First-principles data

Compound & Space group & Case & Functional & Remark & Result & lab value \\
\hline
K2TeCl4I2 & I4/m & - & sX-LDA & - & atomic volume 31 A^3/atom & - \\
InCuGa$_{2}$O$_{4}$ & P$\bar{6}$m2, no. 187 & - & LDA & - & atomic volume 12 A^3/atom & - \\
Al5Sb3Te3 & Pmm2 & +1.5% biaxial strain in the (001) plane & r2SCAN & - & atomic volume 32 A^3/atom & - \\
Ti$_{6}$MnCo & Fmmm, no. 69 & - & BEEF-vdW & - & near-Fermi-level density of states (DOS, window half-width ≈ 0.4 eV) 1.313 states/eV per atom & - \\
Rh$_{2}$Al$_{2}$Si & P$\bar{3}$m1, no. 164 & - & PBEsol & - & C$_{33}$ 294.9 GPa; C$_{44}$ 89.74 GPa; isotropic Poisson ratio (VRH) 0.315; isotropic aggregate V$_{P}$ 6.576 km/s; v$_{t}$ (polycrystal) 3.417 km/s; Debye temperature from elastic constants 464.8 K & - \\
GaAlBP3 & Cm & - & SevenNet-0 (machine-learned potential) & without LO-TO splitting & ω$_{max}$(Γ) 565 cm-1 & - \\
Te$_{2}$Se & R3m, no. 160 & 1.5 GPa & r2SCAN+D3(BJ) & - & atomic volume 29 A^3/atom & - \\
GeBi$_{2}$Te$_{4}$ & I$\bar{4}$m2, no. 119 & - & LAK & doubtful: it includes the strain energy of another functional's geometry & formation energy per atom 0.1 eV per atom & GeBi2Te4 (R-3m): formation enthalpy -149.8 kJ/mol (298 K, EMF) \\
In$_{3}$PAsSb & P3m1, no. 156 & - & PBEsol & - & density 5.402 g cm⁻³; ⟨d$_{NN}$⟩ 2.626 angstrom; lattice constant a 4.355 angstrom; cell parameter along the c axis 10.71 angstrom; mean distance d$_{avg}$ of the 4 nearest atoms from the In site 2.673 angstrom & - \\
Fe$_{3}$Si$_{2}$ & R$\bar{3}$m, no. 166 & - & AM05 & - & net magnetic moment μ 0.9 μ_B/atom & - \\
HgCuO & P2$_{1}$/m, no. 11 & - & r2SCAN & - & density 9.002 g cm⁻³; ⟨d$_{NN}$⟩ 2.055 angstrom; lattice constant a 5.875 angstrom; length of lattice vector b 6.493 angstrom; cell parameter along the c axis 6.098 angstrom; ∠(a, c) of the conventional cell 117.3 degrees & - \\
Hf$_{4}$CrC$_{2}$N$_{3}$ & I4mm, no. 107 & lattice fixed to that of Ti$_{4}$CrC$_{2}$N$_{3}$ & PBEsol & - & near-Fermi-level density of states (DOS, window half-width ≈ 0.2 eV) 0.378 states/eV per atom; spin polarization around the Fermi energy 13.20 %; largest atomic spin magnetic moment 0.802 μB & - \\
ZrSnSe$_{2}$S$_{2}$ & P$\bar{4}$, no. 81 & - & r2SCAN & - & electron effective mass m* 0.65 m_e & - \\
Au$_{4}$In$_{3}$Sn$_{3}$Sb$_{2}$ & R3m, no. 160 & - & r2SCAN & - & atomic volume 25 A^3/atom & - \\
MnTiO$_{3}$ & Pnma, no. 62 & - & HSE06 & not the ground state & net magnetic moment μ 1.0 μ_B/atom & - \\
YMnC$_{2}$ & Cmcm, no. 63 & uudd state & PBEsol & - & lattice constant a 4.255 angstrom; length of lattice vector b 9.193 angstrom; cell parameter along the c axis 4.751 angstrom; density 6.000 g cm⁻³; ⟨d$_{NN}$⟩ 1.841 angstrom & - \\